First-principles data

crystal & space group & functional & result \\
\hline
rhombohedral Eu$_2$YO$_4$Br & R-3m, No. 166 & r²SCAN & density 6.49 g/cm³; energy above competing phases 83 meV/atom; cohesive energy 5.76 eV/atom \\
hexagonal SrZnOS & P6$_3$mc, No. 186 & r²SCAN & mean surface energy of the equilibrium shape 0.71 J/m²; flatness of the equilibrium shape 1; formation energy of a 5 nm particle -1.929 eV per atom \\
tetragonal Hg$_2$CdZnS$_4$ & P-4m2, No. 115 & HSE & calculated least direct gap 1.01 eV \\
tetragonal ThNI & P4/nmm, No. 129 & r²SCAN & electronic permittivity by r2SCAN 5.58 \\